DFT results

CdPo [F-43m, #216], point defect Cd_Po^{×}, 32-atom supercell by r2SCAN → average outward displacement of the defect's nearest neighbors -0.021 Å, maximum displacement of a host atom from its unrelaxed position 0.021 Å
Zn3MgO4 [Cmmm, #65], point defect Zn_Mg^{×}, 32-atom supercell by HSE06 → average outward displacement of the defect's nearest neighbors 0.024 Å, maximum displacement of a host atom from its unrelaxed position 0.025 Å
CuIrMg4 [P4/mmm, #123], point defect Cu_Mg^{×} (13-fold site), 24-atom supercell by r2SCAN → average outward displacement of the defect's nearest neighbors -0.083 Å, maximum displacement of a host atom from its unrelaxed position 0.171 Å
KTl [Cmce], neutral K vacancy (next to 6 K and 4 Tl), 24-atom cell by r2SCAN → average outward displacement of the defect's nearest neighbors -0.068 Å, maximum displacement of a host atom from its unrelaxed position 0.310 Å
Sc3BC3 [P4/mmm], neutral B vacancy, 28-atom cell by r2SCAN → average outward displacement of the defect's nearest neighbors -0.839 Å, maximum displacement of a host atom from its unrelaxed position 1.540 Å
Ga4As3Sb [I-42m], neutral As vacancy (site 1 of 2), 32-atom cell by r2SCAN → average outward displacement of the defect's nearest neighbors -0.210 Å, maximum displacement of a host atom from its unrelaxed position 0.327 Å
Zn5MgS5Se [P3m1, #156], point defect Zn_Mg^{×}, 48-atom supercell by HSE06 → average outward displacement of the defect's nearest neighbors -0.064 Å, maximum displacement of a host atom from its unrelaxed position 0.078 Å
Y3Te2S2 [P-1, #2], point defect V_Y^{×} (next to 4 S and 2 Te), 35-atom supercell by r2SCAN → average outward displacement of the defect's nearest neighbors 0.073 Å, maximum displacement of a host atom from its unrelaxed position 0.189 Å
Sn3CuAg11Sb [Pmm2, #25], point defect V_Ag^{×} (site 2 of 6), 32-atom supercell by r2SCAN → average outward displacement of the defect's nearest neighbors -0.051 Å, maximum displacement of a host atom from its unrelaxed position 0.181 Å
Cu8AgNiPt2 [P2/m, #10], point defect V_Cu^{×} (site 5 of 5), 24-atom supercell by r2SCAN → average outward displacement of the defect's nearest neighbors -0.022 Å, maximum displacement of a host atom from its unrelaxed position 0.151 Å
InSc4Y3N8 [Cm, #8], point defect Sc_Y^{×} (site 1 of 3), 32-atom supercell by r2SCAN → average outward displacement of the defect's nearest neighbors -0.063 Å, maximum displacement of a host atom from its unrelaxed position 0.075 Å
Sc4Au3Ge [R-3m], neutral Au vacancy (next to 3 Au, 3 Ge and 8 Sc), 32-atom cell by r2SCAN → average outward displacement of the defect's nearest neighbors -0.035 Å, maximum displacement of a host atom from its unrelaxed position 0.209 Å
Au5Ag2 [P-1], neutral Ag vacancy, 28-atom cell by r2SCAN → average outward displacement of the defect's nearest neighbors -0.043 Å, maximum displacement of a host atom from its unrelaxed position 0.072 Å
Sn2Pd [Fm-3m, #225], point defect V_Sn^{×}, 24-atom supercell by r2SCAN → average outward displacement of the defect's nearest neighbors 0.077 Å, maximum displacement of a host atom from its unrelaxed position 0.119 Å
Rb4HCl2Br [P2/m], neutral Cl vacancy (site 2 of 2), 32-atom cell by r2SCAN → average outward displacement of the defect's nearest neighbors 0.091 Å, maximum displacement of a host atom from its unrelaxed position 0.122 Å
Hg2MgTe3 [P3m1, #156], point defect V_Mg^{×} (site 1 of 2), 48-atom supercell by r2SCAN → average outward displacement of the defect's nearest neighbors -0.203 Å, maximum displacement of a host atom from its unrelaxed position 0.353 Å